RPBE ΔSCF on r²SCAN+rVV10 geometries gives a surface Pt atom (bonded to H and 9 Pt; level with the adsorbate-free surface's top heavy atom; one of 6 alike) beside reacted GeH4 (split into GeH (on Pt) and 3 × H (on Pt)) on clean Pt(111) surface (surface coverage 0.94 nm⁻²) (remark: its lab check passed, but had no case like this; other products may be lower) a Pt 4f7/2 core-level binding energy (CLBE, Fermi-level reference, aligned to one measured peak) of 70.89 eV and an EB(Pt 4f7/2) − EB(substrate Pt 4f7/2) of -0.17 eV.